Simulation summary

TaW3 in R-3m was studied in EAM (force field) (remark: without LO-TO splitting), where its top zone-centre optical mode equals 226 cm-1. Within r2SCAN meta-GGA, Al1 Cu2 Ni1 in F-43m, no. 216 (remark: without LO-TO splitting) is found to have a top zone-centre optical mode of 318 cm-1.